Calculated properties

formula; space group; system; functional; remark; magnetic moment [Bohr magnetons per atom]; measured
Fe₆AlGe; No. 187; magnetic moments reversed on every other (0001) plane; PBEsol+SOC; -; 0.00; -
Heusler FeCo₂Ga; -; -; DFT-LDA; -; 1.21; saturation moment per atom 1.3 μB (low temperature compared to Tc, SQUID magnetometry)
CsNpAgS3; Cmcm; +3.6% biaxial strain in the (001) plane; DFT (PBEsol); -; 0.50; -
CrAs; No. 109; -; r2SCAN meta-GGA; -; 1.50; CrAs (zincblende, F-43m): saturation moment per atom 1.5 μB (film, 300 K, epitaxial on GaAs(001), field in plane, SQUID magnetometry)
Pd₆CoAl₂; No. 69; -; PBEsol+SOC; not the ground state; 0.24; -
MnFe₂Ni; No. 123; biaxial ε_∥ = +0.8%, (001) plane; DFT (PBEsol); doubtful; 0.73; -
Cs₂MnF₆; No. 164; biaxial ε_∥ = +2%, (0001) plane; PBEsol+SOC; -; 0.33; -
RbErS₂; No. 166; -; r²SCAN0; -; 0.75; -